Simulation summary

Task: estimate the r2SCAN+D3(BJ) result for Hg3As2Br2 (P-1).
Answer: formation energy -0.3 eV per atom

Q: What does MACE-MPA-0 (machine-learned potential) give for CuInAg (P21/m)?
A: The formation energy is 0.0 eV per atom.

Q: What does PBEsol give for AgFe2IO6 (R3)?
A: The formation energy is -0.8 eV per atom.

Task: estimate the PET-OMAD-S (machine-learned potential) result for Be2ZnCdSe4 (I-4).
Answer: formation energy -0.7 eV per atom

Task: estimate the r2SCAN+D3(BJ) result for RbKSb2F8 (C2) (remark: doubtful: it includes the strain energy of another functional's geometry).
Answer: formation energy -2.7 eV per atom

Q: What does HSE06+D3(BJ) give for ZrSeS (Cm)?
A: The formation energy is -1.7 eV per atom.

Q: What does r²SCAN give for TaNiP (P63/mmc)?
A: The formation energy is -0.7 eV per atom.

Task: estimate the r²SCAN result for RbNa5H6 (P-62m).
Answer: formation energy -0.2 eV per atom

Task: estimate the r²SCAN result for CuAl2AsSe2 (I-4m2).
Answer: formation energy -0.7 eV per atom

Q: What does MS2 give for ScBiO4 (C2/c) (remark: doubtful: it includes the strain energy of another functional's geometry)?
A: The formation energy is -2.1 eV per atom.

Q: What does PBEsol give for YTiMoIr2 (I-4m2)?
A: The formation energy is -0.5 eV per atom.

Task: estimate the PBEsol result for In4AlP4As (I-4m2).
Answer: formation energy -0.3 eV per atom

Q: What does LDA give for Ga4InAs5 (I-4m2) (remark: doubtful: it includes the strain energy of another functional's geometry)?
A: The formation energy is -0.3 eV per atom.

Q: What does MS2 give for AlNb2GaSb2 (P-4m2) (remark: doubtful: it includes the strain energy of another functional's geometry)?
A: The formation energy is -0.3 eV per atom.

Task: estimate the HSE06 result for GaAlAs2Sb4 (Cm).
Answer: formation energy 0.0 eV per atom

Q: What does HSE06 give for KRbO2 (Imm2)?
A: The formation energy is -1.0 eV per atom.

Task: estimate the PBEsol result for ScAl2N3 (Imm2).
Answer: formation energy -1.5 eV per atom

Task: estimate the r2SCAN+rVV10+SOC result for FrCsAgInCl6 (F-43m).
Answer: formation energy -1.7 eV per atom

Task: estimate the PBEsol result for Co4NiPtGa6 (I4/mmm).
Answer: formation energy -0.4 eV per atom

Q: What does HSE06 give for InB3AsSb3 (P3m1)?
A: The formation energy is 0.3 eV per atom.

Q: What does TM give for HfNb2VC4 (P4/mmm)?
A: The formation energy is -0.7 eV per atom.

Q: What does HSE06 give for BaAgGe3 (I4mm) (remark: doubtful: it includes the strain energy of another functional's geometry)?
A: The formation energy is -0.3 eV per atom.

Q: What does OFR2 give for BaSr2Cu (P4mm) (remark: doubtful: it includes the strain energy of another functional's geometry)?
A: The formation energy is 0.1 eV per atom.

Task: estimate the PBEsol+D3(BJ) result for Au2BrI (P42cm).
Answer: formation energy -0.1 eV per atom

Task: estimate the PET-OMAD-S+D3(BJ) (machine-learned potential) result for Ga5BAs6 (Pmm2).
Answer: formation energy -0.2 eV per atom

Q: What does SCAN+rVV10 give for Sc4LiCu (Cmmm) (remark: doubtful: it includes the strain energy of another functional's geometry)?
A: The formation energy is 0.0 eV per atom.

Task: estimate the PET-OMAD-S+D3(BJ) (machine-learned potential) result for Sc2InAl3N6 (P-3m1).
Answer: formation energy -1.4 eV per atom

Q: What does LDA give for ZrSnS2Se2 (Cm) (remark: doubtful: it includes the strain energy of another functional's geometry)?
A: The formation energy is -0.9 eV per atom.

Q: What does vdW-DF2 give for Mg3MoN4 (Pmn21)?
A: The formation energy is -1.2 eV per atom.

Task: estimate the PBEsol result for GeO2 (germanium oxide) (P21/c).
Answer: formation energy -1.7 eV per atom
In experiments on GeO2 (phase not stated), the formation enthalpy is -580 kJ/mol (298 K).

Q: What does LDA give for Cd2Hg3STe4 (Cm)?
A: The formation energy is -0.2 eV per atom.

Q: What does PBEsol give for Sn2ClF5 (I4mm)?
A: The formation energy is -2.2 eV per atom.